Calculated properties

InGaZnO4 in the amorphous phase, O atom (bonded to 1 In, 2 Ga and 1 Zn; to 1 In, 1 Ga and 1 Zn without the defect; 2.64 Å from the defect) at interstitial H (charge -1; as H on metal; nearest metals Ga at 1.5 Å, Zn at 2.3 Å, Ga at 2.5 Å, Ga at 2.9 Å and Zn at 3.0 Å)
functional: LAK on r2SCAN geometries
remark: such values missed their lab check; a learned potential made the glass; the structure isn't a minimum in HSE06; usually not the lowest form at this charge
¹⁷O quadrupole coupling constant (C_Q): -0.88 MHz